At the HSE06 on r2SCAN+rVV10 geometries level, O-deficient, Mg-doped monoclinic HfO<sub>2</sub> (P21/c), 3.12% of cation sites holding Mg and 1.56% of O sites empty for charge neutrality (coherent with the (111) plane of the polar phase at -3% biaxial strain, in its own most stable orientation, one SQS supercell (Hf<sub>31</sub>MgO<sub>63</sub>)) (remark: not checked against measurements; the monoclinic phase is strongly distorted) shows an energy above the polar Pca2_1 film of -45.4 meV per formula unit.
At the GGA-PBEsol level, tetragonal (P42/nmc) ZrO2 with Sc on 6.25% of the cation sites and compensating vacancies on 1.56% of the O sites (clamped to the polar phase's (111) plane at -2% biaxial strain, in its own lowest orientation, one quasi-random Zr30Sc2O63 cell) (remark: the same calculation in r2SCAN+rVV10 missed its lab check) shows an energy above the polar Pca2_1 film of -12.8 meV per formula unit.
According to DFT-LDA, tetragonal (P42/nmc) HfO2 with Ba on 3.12% of the cation sites and compensating vacancies on 1.56% of the O sites (clamped to the polar phase's (001) plane at +2% biaxial strain, in its own lowest orientation, one quasi-random Hf31BaO63 cell) (remark: the same calculation in r2SCAN+rVV10 missed its lab check; the tetragonal cell is distorted, and is tetragonal only on average) has an energy above the polar Pca2_1 film of 74.6 meV per formula unit.
According to GGA-PBEsol, antipolar orthorhombic (Pbca) Hf<sub>0.5</sub>Zr<sub>0.5</sub>O<sub>2</sub> doped with 6.25 cat.% Ce (coherent with the (111) plane of the polar phase at +1% biaxial strain, in its own most stable orientation, one SQS supercell (Hf<sub>15</sub>Zr<sub>15</sub>Ce<sub>2</sub>O<sub>64</sub>)) (remark: not checked against measurements) has an energy above the polar Pca2_1 film of -7.7 meV per formula unit.
At the HSE06 on r2SCAN+rVV10 geometries level, tetragonal (P42/nmc) ZrO2 with Ca on 3.12% of the cation sites and compensating vacancies on 1.56% of the O sites (clamped to the polar phase's (111) plane at +2% biaxial strain, in its own lowest orientation, one quasi-random Zr31CaO63 cell) (remark: the same calculation in r2SCAN+rVV10 missed its lab check; the tetragonal cell is distorted, and is tetragonal only on average) shows an energy above the polar Pca2_1 film of 11.4 meV per formula unit.
According to r2SCAN+rVV10, the orthorhombic antipolar polymorph of HfO<sub>2</sub> with Pbca symmetry (epitaxially strained to the (111) plane of the polar phase at -3% biaxial strain, in its own lowest-energy orientation) (remark: not checked against measurements) has an energy above the polar Pca2_1 film of -29.8 meV per formula unit.
According to r2SCAN+rVV10, antipolar orthorhombic (Pbca) Hf<sub>0.5</sub>Zr<sub>0.5</sub>O<sub>2</sub> doped with 6.25 cat.% Ga, charge-compensated by oxygen vacancies on 1.56% of the O sites (coherent with the (001) plane of the polar phase at -3% biaxial strain, in its own most stable orientation, one SQS supercell (Hf<sub>15</sub>Zr<sub>15</sub>Ga<sub>2</sub>O<sub>63</sub>)) (remark: not checked against measurements) has an energy above the polar Pca2_1 film of -73.6 meV per formula unit.
According to GGA-PBEsol, strontium-doped tetragonal HfO<sub>2</sub> (space group P42/nmc) with Sr on 3.12% of its cation sites and compensating vacancies on 1.56% of its O sites (coherent with the (001) plane of the polar phase at -2% biaxial strain, in its own most stable orientation, one SQS supercell (Hf<sub>31</sub>SrO<sub>63</sub>)) (remark: the same calculation in r2SCAN+rVV10 missed its lab check; the tetragonal cell is distorted, and is tetragonal only on average) has an energy above the polar Pca2_1 film of 42.4 meV per formula unit.
According to DFT-LDA, tetragonal P42/nmc ZrO<sub>2</sub> with Ce substituting 6.25% of the cations (coherent with the (111) plane of the polar phase at -2% biaxial strain, in its own most stable orientation, one SQS supercell (Zr<sub>30</sub>Ce<sub>2</sub>O<sub>64</sub>)) (remark: the same calculation in r2SCAN+rVV10 missed its lab check) has an energy above the polar Pca2_1 film of -21.5 meV per formula unit.
At the r2SCAN+rVV10 level, antipolar orthorhombic (Pbca) ZrO2 with Ti on 6.25% of the cation sites (clamped to the polar phase's (111) plane at +1% biaxial strain, in its own lowest orientation, one quasi-random Zr30Ti2O64 cell) (remark: not checked against measurements) shows an energy above the polar Pca2_1 film of -0.2 meV per formula unit.
According to GGA-PBEsol, tetragonal P42/nmc ZrO<sub>2</sub> with Ge substituting 6.25% of the cations (coherent with the (001) plane of the polar phase at +1% biaxial strain, in its own most stable orientation, one SQS supercell (Zr<sub>30</sub>Ge<sub>2</sub>O<sub>64</sub>)) (remark: the same calculation in r2SCAN+rVV10 missed its lab check; the tetragonal cell is distorted, and is tetragonal only on average) has an energy above the polar Pca2_1 film of -7.0 meV per formula unit.
According to GGA-PBEsol, vacancy-compensated Ca-doped Pca2₁ Hf<sub>0.5</sub>Zr<sub>0.5</sub>O<sub>2</sub>, Ca on 3.12% of cation sites and vacancies on 1.56% of O sites (coherent with the (111) plane of the polar phase at +2% biaxial strain, in its own most stable orientation, one SQS supercell (Zr<sub>16</sub>Hf<sub>15</sub>CaO<sub>63</sub>)) (remark: not checked against measurements) has an energy above the polar Pca2_1 film of 0.0 meV per formula unit.
At the r2SCAN+rVV10 level, O-deficient, Al-doped monoclinic Hf<sub>0.5</sub>Zr<sub>0.5</sub>O<sub>2</sub> (P21/c), 6.25% of cation sites holding Al and 1.56% of O sites empty for charge neutrality (coherent with the (001) plane of the polar phase at -3% biaxial strain, in its own most stable orientation, one SQS supercell (Hf<sub>15</sub>Zr<sub>15</sub>Al<sub>2</sub>O<sub>63</sub>)) (remark: not checked against measurements) shows an energy above the polar Pca2_1 film of -28.2 meV per formula unit.
At the GGA-PBEsol level, HfO<sub>2</sub> (Pbcn, SG 60) with cerium at 6.25% of cation sites (coherent with the (001) plane of the polar phase at +2% biaxial strain, in its own most stable orientation, one SQS supercell (Hf<sub>30</sub>Ce<sub>2</sub>O<sub>64</sub>)) (remark: not checked against measurements) shows an energy above the polar Pca2_1 film of 111.4 meV per formula unit.
At the HSE06 on r2SCAN+rVV10 geometries level, O-deficient, Y-doped monoclinic ZrO<sub>2</sub> (P21/c), 6.25% of cation sites holding Y and 1.56% of O sites empty for charge neutrality (coherent with the (111) plane of the polar phase at +1% biaxial strain, in its own most stable orientation, one SQS supercell (Zr<sub>30</sub>Y<sub>2</sub>O<sub>63</sub>)) (remark: not checked against measurements) shows an energy above the polar Pca2_1 film of 34.2 meV per formula unit.
At the GGA-PBEsol level, P21/c Hf<sub>0.5</sub>Zr<sub>0.5</sub>O<sub>2</sub> (coherent with the (001) plane of the polar phase at -2% biaxial strain, in its own most stable orientation, one SQS supercell (Hf<sub>16</sub>Zr<sub>16</sub>O<sub>64</sub>)) (remark: not checked against measurements) shows an energy above the polar Pca2_1 film of -46.8 meV per formula unit.